According to HSE06 on r²SCAN+rVV10 geometries, Li+Ti co-substituted GaN in the zinc blende structure (cation site fractions: Li 4.17%, Ti 8.33%) (stress-free, one quasi-random Ga42Ti4Li2N48 cell) (remark: this method missed its lab check) has a calculated band gap (counting any defect levels) of 2.46 eV.
According to GGA-PBEsol, B_1 on Hf(0001) has a nearest-neighbor Hf distance at the saddle point of the minimum-barrier hop of 2.21 Å, an adatom z coordinate at the saddle point of the easiest hop, with the clean surface's topmost atom at z = 0 of 1.11 Å and an abs(μ_spin) on the adatom (Hirshfeld, easiest-hop saddle) of 0.00 Bohr magnetons.
According to r²SCAN, Ba on Hf's site next to Nb on Hf's site in monoclinic HfO2 [P21/c] (charge -1) has a net atomic charge from Bader analysis for one Hf atom 4.4 Å from the center of the defect of 2.64 e and a net atomic charge from Bader analysis for one O atom 5.8 Å from the center of the defect of -1.28 e.
According to rev-vdW-DF2, the band of the antisymmetric N-H stretch of weakly hydrogen-bonded NH2 bonded to Si (the higher in wavenumber of 2 such; one mode per cell) at the reacting site after the step N-H* + HfI4 → N-HfI3* + HI on β-Si₃N₄(0001) with NH₂ and NH coverages of 6.0 and 6.0 nm⁻² (1.5 nm² cell) (remark: the product may have lower forms) has a mean bond distance of the stretching bonds of 1.017 Å.
According to GGA-PBEsol, the band of the symmetric C-H stretch of CH3 bonded to C (one mode per cell) at the reacting site after the step O-H* + ZnEt2 → O-ZnEt* + C2H6 on amorphous InGaZnO₄ surface carrying 6.9 × 10¹⁴ OH/cm² (1.2 nm² cell) (remark: not checked against measurements; one small patch, and a learned potential made the glass; the product may have lower forms; rough, from few k-points) has an IR band intensity per simulation cell (sum over both field directions parallel to the surface) of 45 km/mol.
According to optB88-vdW//rev-vdW-DF2, NH₃ adsorbed on the Ru(0001) surface precovered with 5.9 × 10^14 Cl atoms/cm² (1.02 nm² cell) (remark: the same calculation in rev-vdW-DF2 missed its lab check on clean surfaces) has a ΔE_ads (negative for stable adsorption) of -1.49 eV and an adsorption energy relative to that on the clean surface (positive = destabilized) of -0.32 eV.
At the ωB97X-D3(BJ) level, the first-order saddle point on the gas-phase protolysis pathway from RuCl₃F + HF to RuCl₂F₂ + HCl (quintet path) shows a d(Ru–Cl) of the breaking bond of 2.55 Å, a breaking-bond Ru-Cl MBO of 0.60, a d(H–F) of the breaking bond of 1.24 Å, a breaking-bond H-F MBO of 0.34, a bond-forming Ru···F distance of 2.01 Å and a Mayer bond index for the forming Ru-F bond of 0.49.
According to G0W0@ωB97X-D3(BJ)//ωB97X-D3(BJ), gaseous MoCpBr2 (name: dibromo(cyclopentadienyl)molybdenum) (remark: not checked against measurements) has an EB of occupied level 1 (numbered from the HOMO, degenerate levels grouped) of 7.6 eV, an EB of occupied level 2 (numbered from the HOMO, degenerate levels grouped) of 8.2 eV, an EB of occupied level 3 (numbered from the HOMO, degenerate levels grouped) of 9.2 eV, an EB of occupied level 4 (numbered from the HOMO, degenerate levels grouped) of 9.2 eV, an EB of occupied level 5 (numbered from the HOMO, degenerate levels grouped) of 9.5 eV and an EB of occupied level 6 (numbered from the HOMO, degenerate levels grouped) of 10.0 eV.
At the HSE06-D3(BJ)//r²SCAN+rVV10 level, the reaction Zr(NMe2)4 → Zr(NMe2)3* + NMe2* (dissociative adsorption) on bare TiO₂(101) in the anatase structure (1.16 nm² cell) shows a calculated band gap of the thin slab before the reaction step (surface states included) of 4.04 eV, a highest occupied level of the slab relative to the vacuum level before the reaction of -8.58 eV, a position of the initial slab's lowest empty electronic state relative to E_vac of -4.54 eV and a calculated E_gap (thin slab, incl. surface states, products adsorbed) of 2.14 eV.
At the DD-PBE0 level, a-Sn-Zn-O (Sn:Zn = 1:2) containing an H_i defect (mean over sites, Fermi level at the conduction band minimum, against ½H2) (remark: a learned potential made the glass; not checked against measurements) shows an energy of formation for charge state +1 of -0.36 eV.
At the HSE level, a Si dangling bond (backed by two Si and one O) near the interface of HfSiO4 on Si(001) (0.6 Å into the Si from interface 2, the lower (001) face of Si against HfSiO4, total charge 0, reaction: Si-Cl + H2O → Si-OH + HCl) (remark: one path at one site in one model; not checked against measurements) shows an EFS relative to isolated neutral passivated site + H₂O(g) of 0.74 eV.
At the r²SCAN level, interfacial Nb in the Rh(111)/Ti-TiN(111) coincidence interface (Ti-terminated TiN) (one solute atom per 1.00 nm², matched at 16:13 surface cells, rotated by 13.9°, TiN strained by -0.4% and -0.4%) (remark: not checked against measurements; an idealized interface, with no sites tried inside the TiN; the conductor would break within itself first) shows a free-surface segregation energy of a solute from a substitutional site in bulk Rh to the TiN fracture surface (negative if bound) of 3.38 eV.
At the HSE level, Zr incorporated on the Al sublattice complexed with Hf incorporated on the Al sublattice in sapphire (Al₂O₃) (charge -1, spin 1/2, about C1 symmetry, nucleus: Zr with 6 O at 2.08 to 2.23 Å, part of the defect and with the most spin) (remark: not checked against measurements) shows a quadrupole interaction constant eQV_zz/h for zirconium-91 of 31.8 MHz and an asymmetry parameter of the electric-field-gradient (EFG) tensor of 0.69.
According to transition-state theory with Eckart tunneling on ωB97M-V//ωB97X-D3(BJ), the reaction Ga(C₂H₅)₃(g) + SiH₃N(CH₃)₂(g) → Ga(N(CH₃)₂)(C₂H₅)₂(g) + SiH₃CH₂CH₃(g) (ligand exchange) (remark: not checked against measurements) has a base-10 logarithm of the high-pressure-limit probability of reaction per collision at 100 °C of -15.2, a base-10 logarithm of the high-pressure-limit probability of reaction per collision at 200 °C of -13.6, a base-10 logarithm of the high-pressure-limit probability of reaction per collision at 300 °C of -12.5 and a base-10 logarithm of the high-pressure-limit probability of reaction per collision at 400 °C of -11.6.
At the DD-r²SCAN level, an O vacancy complexed with Y incorporated on the Zr sublattice in monoclinic ZrO₂ (in its lowest form at each charge) (remark: not checked against measurements) shows a lowest diagonal component of the elastic dipole tensor in its principal axes, for charge state -1 and a Fermi level at the valence band edge (positive if it swells the crystal) of 4.2 eV, an intermediate principal value of the elastic dipole tensor (positive = expansive) for charge state -1, Fermi level at the VBM of 5.5 eV and a largest principal value of the elastic dipole tensor in charge state -1 with the Fermi level at the VBM (positive for lattice expansion) of 10.0 eV.
According to HSE, Ga migration by the interstitial mechanism in ZrSiO4 [I41/amd] (path: the lowest for long-range travel along one line, charge +3) (remark: not checked against measurements) has an activation barrier for hopping of 0.28 eV, a migration volume (positive if pressure raises the barrier) of 1.8 Å^3, a rate of change of the diffusion barrier with equibiaxial tensile strain in the (001) plane of -57 meV/% and a strain derivative of the migration barrier for uniaxial stress along [100] (tensile strain positive) of -27 meV/%.
According to ωB97M-V/SMD//B3LYP-D4, HF₂⁻ cleavage of Si-C in Si(OH)₃-C₆H₅(aq), a cluster model of a low-κ film as made or after plasma (3 further explicit waters, etchant at 1 mol/L, associative path) (remark: this method missed its lab check) has a gas-phase electronic energy component of the Gibbs free energy of activation at 25 °C of 20.1 kJ/mol, an implicit solvation term in ΔG‡ (25 °C) of 39.8 kJ/mol, a ΔZPE term of the free-energy barrier ΔG‡ at 25 °C of 1.7 kJ/mol, a thermal enthalpy contribution to the Gibbs free energy of activation at 25 °C of 1.5 kJ/mol and an entropy correction (-TΔS) to the Gibbs activation energy at 25 °C of 53.0 kJ/mol.
At the ωB97M-V//r²SCAN+rVV10 level, the reaction Ga* + F* + SiBr4(g) → GaBr* + SiFBr3(g) at a top Ga atom (originally bonded to 3 N and 3 F) on GaN(0001) with 0.75 ML F (relative to top-layer Ga) (1.40 nm² cell) (remark: not checked against measurements; the polar slab has an unscreened field) shows a reaction energy of the ligand's uptake of -1.23 eV.
According to r²SCAN+rVV10, sodium- and aluminum-codoped wurtzite ZnO, with 25% and 25% of cation sites occupied, respectively (stress-free, one quasi-random Zn24Na12Al12O48 cell) has an average Bader charge of Zn of 1.28 e, an average Bader charge of Na of 0.85 e, an average Bader charge of Al of 2.56 e and an average Bader charge of O of -1.49 e.
According to rev-vdW-DF2, TaCl₅ adsorbed on the Al-terminated Al₃Ta(110) surface pre-covered by 4.3 I nm⁻² (1.4 nm² cell) (remark: this method missed its lab check on clean surfaces) has a ΔE_ads (negative for stable adsorption) of -0.75 eV.
At the ωB97M-V/C-PCM//B3LYP-D4 level, Ga-O bond breaking by OH⁻(aq) in Ga₂O₃ modeled as a GaCl₂(H₂O)-OGa(OH)₂(H₂O) cluster (3 further explicit waters, etchant at 1 mol/L, hydrolysis) (remark: this method missed its lab check; the change with temperature is unreliable; the metal has fewer neighbors than in many solids, so may react far more easily than its film; the metal may hold too few waters; ωB97M-V's barriers on metals are below measured ones; forms with a further bridge, which can be much lower, were left out) shows a base-10 logarithm of the per-bond Eyring rate in s⁻¹ at 80 °C and an etchant concentration of 1 mol L⁻¹ of 9.2.
According to LDA, Y-substituted AlN (layered hexagonal, no buckling allowed, 8.33 cation% Y in total, packed plane by plane into adjoining basal planes) (stress-free, Al44Y4N48 cell) (remark: not checked against measurements) has an energy difference from the wurtzite phase, E − E_wurtzite of 182.3 meV per formula unit.
According to harmonic transition-state theory on RPBE//rev-vdW-DF2, the reaction CH3CH2I* → C2H5* + I* on Mo(110) precovered with 2.3 acac per nm² (1.75 nm² cell, acac: acetylacetonate) (remark: the layer has a lower arrangement that the search missed; any barrier to entering the layer is left out) has a common logarithm of the reaction probability per surface collision from the gas phase at 300 °C, layer blocking not included of -15.1.
At the rev-vdW-DF2//r²SCAN+rVV10 level, the etch step *Zn + *SH + HCl(g) → *Zn-Cl + H2S(g) (HCl turning SH into H2S; once the site has reacted with 1 HCl) on clean zincblende ZnS(110) (1.22 nm² cell) (remark: not checked against measurements) shows a pre-reaction adsorption energy, negative for a bound state of -0.59 eV and an E_rxn, isolated reactants to isolated products of 0.30 eV.